DFT results

Crystal	Space group	System	Functional	Remark	Result
amorphous oxide of In and Zn in the atomic ratio 1:5	-	In atom (bonded to 4 O; to 5 O without the defect; 2.63 Å from the defect) at an O vacancy (charge 0; the missing O was bonded to 1 In and 3 Zn; nearest metals Zn at 1.3 Å, Zn at 1.5 Å, Zn at 2.1 Å, In at 2.6 Å and In at 3.4 Å)	LAK on r2SCAN geometries	such values missed their lab check, which had only other elements; a learned potential made the glass; includes a lasting rearrangement of the glass; the sign means little, as η is near 1	quadrupole coupling C_Q of ¹¹⁵In -248 MHz
clean (101) face of TiO₂ in the anatase structure	-	C atom (bonded to 2 H, C and S) of intact adsorbed BuSH, adsorption density 0.86 nm⁻²	r2SCAN ΔSCF on r2SCAN+rVV10 geometries	its lab check passed, but had no case like this	core-level C 1s binding energy (from the vacuum level of the adsorbate-free surface, calibrated to one measured line) 290.90 eV
2H-tungsten diselenide	P6₃/mmc	(N(Se) + Nb(W)) complex, 2H polytype, at the measured lattice, charge -1, Cs symmetry, atom: the defect's N, with 2 W and 1 Nb as neighbours	r²SCAN	-	single-atom (Einstein) wavenumber (stiffest axis, with all other atoms held) 582 cm-1; single-atom (Einstein) wavenumber (middle axis, with all other atoms held) 555 cm-1; single-atom (Einstein) wavenumber (softest axis, with all other atoms held) 546 cm-1
beta-silicon nitride	P6₃/m	point defect Agᵢ, charge 0, spin 1/2, about C3h symmetry, nucleus: Si with 4 N at 1.73 to 1.74 Å, 6.05 Å from the atom with the most spin, mean of 6 alike	HSE	the isotropic part lacks core polarization	isotropic ²⁹Si hyperfine coupling a -2.15 MHz; axial ²⁹Si hyperfine coupling b (A∥ = a + 2b) -0.05 MHz
dissociation step *(CH₃)₂NNH₂ → *N(CH₃)₂ + *NH₂ on Cl/Rh(111) with 6.0 Cl atoms per nm² already on the surface	-	slab cell with a surface area of 1.01 nm²	rev-vdW-DF2	this method missed its lab check on clean surfaces' barriers; the layer rearranges into a higher form than its reference, and a lower one may exist	activation barrier from the adsorbed reactant 0.78 eV; energy of the transition state less that on the clean surface, both relative to the gas 0.58 eV
V_Si near the SiO₂/4H-SiC(11-20) interface	-	4H-SiC region, 6.8 Å from interface no. 1, 4 C in the site's first coordination shell	TASK	one site in one model; the defect moves or rebonds away from this site; the same calculation in HSE06 missed its lab check	transition level above valence band of 4H-SiC (+2/+1) 0.96 eV; transition level above valence band of 4H-SiC (+1/0) 1.97 eV; transition level above valence band of 4H-SiC (0/-1) 0.83 eV
zinc-blende ZnSe	-	point defect Pb(Zn), ground-state configuration in each charge state	r²SCAN	not checked against measurements	isotropic principal value of the elastic dipole (positive if it expands the crystal) (charge +1, Fermi level at the valence band top) 10.3 eV
(101)-oriented alpha-cristobalite SiO₂ with 4.9 Q3 Si-OH surface sites per nm²	-	band of the O-H stretch of weakly hydrogen-bonded OH bonded to Si (the lower in wavenumber of 2 such; one mode per cell) at the reacting site before the step O-H* + Hf(OEt)4 → O-Hf(OEt)3* + EtOH, 1.6 nm² per periodic cell	GGA-PBEsol	not checked against measurements; rough, from few k-points	infrared intensity (per cell, summed over both in-plane directions) 540 km/mol
amorphous oxide of In and Ga in the atomic ratio 1:1	-	O atom (bonded to 2 In and 1 Ga; 2.83 Å from the defect) at an O vacancy with one H 2.6 Å away (charge -1; as H on metal; the missing O was bonded to 2 In and 1 Ga; the metals nearest to the vacant site are Ga at 1.6 Å, In at 1.9 Å, In at 2.0 Å, Ga at 3.6 Å and In at 3.7 Å)	r²SCAN	such values missed their lab check; a learned potential made the glass; metals trap two of the electrons, and in HSE06 such forms are almost never as stable as charge +1	quadrupole coupling C_Q of ¹⁷O 5.11 MHz; field-gradient asymmetry η 0.24
gaseous Fe(C6H6)(C4H6)	-	name: (benzene)(butadiene)iron	B2GP-PLYP-D3(BJ)//ωB97X-D3(BJ)	not checked against measurements; the double hybrid and the other functionals disagree; spin-contaminated; the ion is at best metastable	adiabatic electron affinity -1.24 eV; anion vertical detachment energy 2.01 eV
MoS₂ (monolayer)	-	one impact of a neutral 50 eV Ar atom, target at 0 K, bombarded at 75° to the normal, line of incidence 1.74 and 1.81 Å from two S atoms in the top surface plane	r2SCAN molecular dynamics	not checked against measurements; the error in the total energy is over a tenth of the energy lost; one trajectory, not a mean	kinetic energy of the reflected Ar 46.73 eV; share of its energy that the reflected Ar keeps 93.5 %
amorphous oxide of In and Ga in the atomic ratio 3:1	-	In atom (bonded to 5 O; 3.37 Å from the defect) at interstitial H (charge +1; as a hydroxyl; nearest metals In at 2.6 Å, In at 2.6 Å, In at 2.6 Å, In at 2.8 Å and In at 3.2 Å)	LAK on r2SCAN geometries	such values missed their lab check, which had only other elements; a learned potential made the glass; includes a lasting rearrangement of the glass	quadrupole coupling C_Q of ¹¹⁵In 194 MHz
C on Ga's site with added H near the interface of Si3N4 on the polar faces of GaN	-	5.7 Å deep in GaN, interface 1, Ga-face (0001) GaN/Si₃N₄	HISS	one site in one model; not checked against measurements	binding energy (positive if bound) relative to a free H atom (charge 0 before and after) 3.58 eV; binding energy (positive if bound) relative to a free H atom (Fermi level at the CBM of GaN) 3.58 eV
Si-doped MgZnO₂ (Pmc2₁) with 3.12% of the Zn sites replaced by Si (6.6×10²⁰ cm⁻³)	-	long-range-ordered alloy, regularly spaced neutral dopants, constrained to the pristine r2SCAN cell, no SO coupling	TASK on r2SCAN geometries	the same calculation in HSE06 missed its lab check	rise of the absorption edge (undoped host with as many electrons in rigid bands) 1.032 eV; optical effective mass (undoped host with as many electrons in rigid bands) 0.515 m_e; unscreened plasma energy (undoped host with as many electrons in rigid bands) 1.88 eV
isolated V atom on free-standing monolayer octahedral (1T) PtSe₂ with one Pt site vacant	-	-	HSE06+rVV10 on r2SCAN+rVV10 geometries	not checked against measurements; the top is a crossing of two electronic states; a trap on the path costs more to leave; from below, a trap on the path costs more to leave; assumes that the spin changes freely; leaving the opening costs more	barrier to pass through the sheet from where it lands (from above) 0.22 eV; barrier to pass through the sheet from where it lands (from below) 1.67 eV
gas-phase ligand exchange Zr(N(CH3)2)4 + AlCl3 → Zr(N(CH3)2)3Cl + Al(N(CH3)2)Cl2	-	-	PBE0-D3(BJ)//ωB97X-D3(BJ)	not checked against measurements	reaction enthalpy at 298 K -68.5 kJ/mol